DFT results

stack of ZrO2 (monoclinic, (010) orientation) between TiN(001) electrodes with its oxygen content raised by 5.5 atoms/nm², O atom (bonded to 3 Ti at 1.88 to 2.05 Å; bonded to the added Ti; 1.8 Å into the monoclinic ZrO2(010) from the electrode's outer plane) at Ti on Zr's site (3.0 Å into the monoclinic ZrO2(010) from the electrode's outer plane) in a stack; r²SCAN ΔSCF (remark: atoms' shifts narrowly missed their lab check; one small model of the interface; the oxide's binding energies are probably too high); BE(O 1s) from the Fermi level after calibration against a single measured line: 529.91 eV
gas-phase dissociation SnH3(NHtBu) → SnH3 + NHtBu; PBE0-D3(BJ)//ωB97X-D3(BJ) (remark: not checked against measurements); energy required to break the bond at T = 0 K: 2.75 eV
pristine (100) surface of TiN, isopropanol adsorbed, cell footprint 1.16 nm²; transition-state theory on optB88-vdW//r²SCAN+rVV10 (remark: not checked against measurements; its electronic state is in doubt); Arrhenius activation energy for molecular desorption (250 °C): 0.81 eV; base-10 logarithm of the rate constant for desorption of the intact molecule in s⁻¹ at 150 °C: 7.1; base-10 logarithm of the rate constant for desorption of the intact molecule in s⁻¹ at 250 °C: 8.9; base-10 logarithm of the rate constant for desorption of the intact molecule in s⁻¹ at 350 °C: 10.2; base-10 logarithm of the rate constant for desorption of the intact molecule in s⁻¹ at 450 °C: 11.1
the reaction Ru(OH)* → RuO* + H* on Ru(10-11); r²SCAN+rVV10//rev-vdW-DF2 (remark: this method puts whole depositions too far uphill); reaction energy for separately adsorbed reactants and products: -0.25 eV